r2SCAN+rVV10 gives La2GdO4Cl (P4/mmm, #123) a total magnetic moment per atom of 0.00 μB/atom.